Calculated properties

| formula | symmetry | system | functional | result |
|---|---|---|---|---|
| BaCaSi4 | P6/mmm | - | DFT-r2SCAN | lattice parameter a 4.079 Å; c 18.85 Å; volumetric mass density 3.542 g/cm³; avg. NN distance rNN 2.676 Å |
| La₂NiPtGa₄Al₈ | I4/mmm | - | PET-OMat-S (machine-learned potential) | C44 54.57 GPa; Poisson's ratio (Voigt–Reuss–Hill average) 0.261; longitudinal sound velocity vl (polycrystalline) 5.121 km s⁻¹; transverse elastic wave velocity in the polycrystal 2.911 km s⁻¹; Debye temperature from elastic constants 362.0 K |
| γ′-AlCo₃ | - | ε_biax = +3% in the (001) plane, all other strains zero | PBEsol+SOC | DOS near EF (about ±0.2 eV) 1.634 states/eV per atom; largest single-site spin moment (m_max) 1.398 μB; maximum absolute m_orb over all atomic sites 0.116 μB |
| In₄B₂P₃As₃ | P3m1 | - | optB88-vdW | computed band-gap energy 0.00 eV |